(Ca, Ta) co-doped monoclinic Hf0.5Zr0.5O2 (P21/c) with 6.25% Ca and 12.5% Ta on the cation sites (stress-free, one quasi-random Hf13Zr13Ta4Ca2O64 cell) was studied in r2SCAN+rVV10, where its ECN of Ca equals 6.8, its mean bond length around Ca equals 2.289 Å, its ECN of O equals 3.3 and its mean bond length around O equals 2.123 Å.